monoclinic ZrO2 (P21/c), Al on Zr's site next to Y on Zr's site, charge -1, spin 1/2, about C1 symmetry, nucleus: Zr with 7 O at 2.03 to 2.35 Å, 2.17 Å from the atom with the most spin | HSE06 (remark: this charge is never the stable one; the isotropic part lacks core polarization) | axial ⁹¹Zr hyperfine coupling b (A∥ = a + 2b): -0.83 MHz
ordered Hf0.5Zr0.5O2 (Pc, No. 7), Sc–Sc complex (Sc_Hf–Sc_Hf), polar orthorhombic phase, Hf and Zr in alternate (001) planes, charge -1, spin 1/2, about C1 symmetry, nucleus: Zr with 7 O at 2.04 to 2.25 Å, 2.25 Å from the atom with the most spin | r2SCAN on HSE06 geometries (remark: this charge is never the stable one; the isotropic part lacks core polarization; in a test radical the isotropic part was over 25% off the all-electron value) | axial ⁹¹Zr hyperfine coupling b (A∥ = a + 2b): 0.31 MHz